First-principles data

## beta-Si3N4 (space group P63/m), S on N's site, on the N site with 3 Si neighbours at a mean 1.73 Å, net spin 1 μB at charge 0 and 0 μB at charge -1
HISS results
remark: one charge is never the lowest (negative U); such values missed their lab check
0 K emission peak width (FWHM) for capture of a VBM hole by the -1 charge state: 0.65 eV

## 4H-silicon carbide, boron–vacancy complex (B(Si)–V(Si)), h-site Si next to h-site Si, N↑ − N↓ equivalent to 3 μB with defect charge -2 and 2 μB with defect charge -3, not the ground-state form but a metastable one at charge -3
HISS results
remark: the spin is unsure; the pair isn't bound at some charges; such values missed their lab check
0 K emission peak width (FWHM) for capture of a VBM hole by the -3 charge state: 0.41 eV